| Formula | Space group | Functional | Result |
|---|---|---|---|
| Ti2SnO6 | Pbcn | DFT (r2SCAN) | self-trapping energy of the electron polaron 0.24 eV; electron polaron level depth (E$_{CBM}$ − ε$_{pol}$) 0.55 eV; energy level below the CBM of an electron self-trapped on Ti 0.55 eV |
| Li3NbO4 | I-42m | DFT (r2SCAN) | self-trapping energy of the electron polaron 0.95 eV; electron polaron level depth (E$_{CBM}$ − ε$_{pol}$) 2.07 eV; energy level below the CBM of an electron self-trapped on Nb 2.07 eV |